DFT results

With r²SCAN+U+rVV10, we obtain for the rubidium lead vanadium chloride RbPb2VCl8 (space group P2/m) an electron band mass of 38.00 m_e.
With r²SCAN+rVV10, we obtain for Sr6P2NBr3 (space group C2/m) an electron band mass of 0.54 m_e.
With r²SCAN+rVV10, we obtain for BiSb3Te6 (space group Cm) an electron band mass of 0.18 m_e.
Calculations on magnesium tungsten oxide (MgWO4) (space group Pbcn) with DFT-r2SCAN yield an electron band mass of 5.30 m_e.
Calculations on the sodium yttrium iodide NaYI4 (space group P2/m) with r²SCAN+rVV10 yield an electron band mass of 1.00 m_e.
Calculations on the potassium calcium nickel chloride KCaNiCl6 (space group C2) with r²SCAN+U+rVV10 yield an electron band mass of 12.00 m_e.
Calculations on C2H12Br4HgN2O (space group P2_1/m) with r²SCAN+rVV10 yield an electron band mass of 0.73 m_e.
Calculations on Ag2CoTi2S6 (space group C2/m) with DFT-r2SCAN yield an electron band mass of 1.50 m_e.
Calculations on K3CrO6H6 (space group R-3c) with r²SCAN+U yield an electron band mass of 0.59 m_e.
Calculations on NaCs2AsF6 (space group Fm-3m) with DFT-r2SCAN yield an electron band mass of 2.10 m_e.
Calculations on Pm6TeO12 (space group R-3) with DFT-r2SCAN yield an electron band mass of 0.85 m_e.
Calculations on ordered AlAs0.5P0.5 (space group I-42d) with DFT-r2SCAN yield an electron band mass of 0.34 m_e.
With r²SCAN+rVV10, we obtain for C4SBr4 (space group Pc) an electron band mass of 1.10 m_e.
With r²SCAN+U, we obtain for cubic perovskite UKO3 an electron band mass of 2.00 m_e.
Calculations on VTl2Cl5F (space group I4mm) with r²SCAN+U+rVV10 yield an electron band mass of 5.00 m_e.
With r²SCAN+rVV10, we obtain for the copper tantalum fluoride CuTaF6 (space group C2/m) an electron band mass of 5.40 m_e.
Calculations on VOI (space group Pmmn) with r²SCAN+U+rVV10 yield an electron band mass of 2.90 m_e.
Calculations on AcLiOS (space group P4/nmm) with DFT-r2SCAN yield an electron band mass of 0.55 m_e.
With r²SCAN+rVV10, we obtain for the barium manganese zirconium selenide Ba2MnZrSe5 (space group Cmc2_1) an electron band mass of 0.59 m_e.
With r²SCAN+U+rVV10, we obtain for MgFe2I8 (space group C2/m) an electron band mass of 4.70 m_e.
Calculations on La6IrO12 (space group R-3) with DFT-r2SCAN yield an electron band mass of 37.00 m_e.
Calculations on HgGaCl3 (space group P21) with r²SCAN+rVV10 yield an electron band mass of 0.75 m_e.
With r²SCAN+rVV10, we obtain for C4H10N4O2 (space group P-1) an electron band mass of 1.30 m_e.
With DFT-r2SCAN, we obtain for calcium diphosphate (Ca2P2O7) (space group C2/m) an electron band mass of 0.54 m_e.
Calculations on RbNaTl2Br4 (space group P2/m) with r²SCAN+rVV10 yield an electron band mass of 0.62 m_e.
Calculations on bismuth disulfide (BiS2) (space group P2_1) with r²SCAN+rVV10 yield an electron band mass of 0.27 m_e.
With r²SCAN+rVV10, we obtain for C14H15N5S (space group P-1) an electron band mass of 5.10 m_e.
With DFT-r2SCAN, we obtain for SrGaNbO5 (space group C2/c) an electron band mass of 1.10 m_e.
Calculations on Tl5BrF4 (space group C2/m) with r²SCAN+rVV10 yield an electron band mass of 0.32 m_e.
Calculations on BaCaSbI (space group R-3m) with r²SCAN+rVV10 yield an electron band mass of 0.62 m_e.
With DFT-r2SCAN, we obtain for double perovskite barium dysprosium niobate an electron band mass of 0.75 m_e.
With DFT-r2SCAN, we obtain for CeLaO2S (space group P3m1) an electron band mass of 3.00 m_e.